At the rev-vdW-DF2 level, the band of the Si-O stretch of OH bonded to Si (mixed with the motion of the slab's own bonds; bend of OH bonded to Si; 6 modes per cell) at the reacting site after the step O-SiMe3* + WF6 → O-WF5* + SiMe3F (earlier: SiMe3(NMe2) binds at O-H and loses NMe2 as HNMe2) on α-cristobalite SiO2(101) with a single-silanol density of 4.9 nm⁻² (1.6 nm² supercell) (remark: the product may have lower forms) shows a mean length of the stretching bonds of 1.634 Å. According to DFT (PBEsol), the band of the symmetric Hf-O stretch of OH bonded to two Hf (2 modes per cell) at the reacting site before the step O-H* + O-Hf(OH)3* → (O)2Hf(OH)2* + H2O (earlier: HfCl4 binds at O-H and loses Cl as HCl, then H2O replaces the grafted group's Cl with OH, releasing HCl (three times)) on OH-covered monoclinic HfO2(-111) (2.3 terminal OH nm⁻², 2.3 bridging OH nm⁻²) (1.3 nm² supercell) has a mean length of the stretching bonds of 2.106 Å. At the DFT (PBEsol) level, the band of the Mo-N stretch of N bonded to Mo and Si (mixed with the twist of NH2 bonded to two Si; Si-N stretch of N bonded to Mo and Si; one mode per cell) at the reacting site after the step N-H* + MoCl5 → N-MoCl4* + HCl on β-Si3N4(0001) covered with NH2 (6.0 nm⁻²) and NH (6.0 nm⁻²) (1.5 nm² supercell) (remark: other bonds also changed, which the equation doesn't show; the product may have lower forms) shows a mean length of the stretching bonds of 1.731 Å. According to DFT (PBEsol), the band of the O-H stretch of OH bonded to two Zn (one mode per cell) at the reacting site before the step O-H* + HfCl4 → O-HfCl3* + HCl on OH-terminated amorphous InGaZnO4 (6.9 OH nm⁻²) (1.2 nm² supercell) (remark: one small patch, and a learned potential made the glass) has a mean length of the stretching bonds of 0.976 Å. At the r2SCAN+rVV10 level, the band of the C-C stretch of CH bonded to two C and Ru (mixed with the bend of CH bonded to two C and Ru; the higher in wavenumber of 2 such; 2 modes per cell) at the reacting site after the step Si-H* + RuCp2 → Si-Ru(C5H5)* + CpH on (2×1)-reconstructed Si(100) surface with each dimer atom capped by a single H (1.2 nm² supercell) (remark: the product may have lower forms) shows a mean length of the stretching bonds of 1.431 Å, a Cartesian force constant between the bond's two atoms (along the bond) of 27.5 eV/Å² and a share of the named motion in the band of 79 %. At the r2SCAN+rVV10 level, the band of the symmetric Mo-C stretch of CH bonded to two C and Mo (one mode per cell) at the reacting site after the step aniline → NHPh* + H* (aniline dissociates at a bond to H) on bare (110)-oriented Mo (1.1 nm² supercell) (remark: the product may have lower forms) shows a mean length of the stretching bonds of 2.347 Å, a Cartesian force constant between the bond's two atoms (along the bond) of 4.5 eV/Å² and a share of the named motion in the band of 60 %.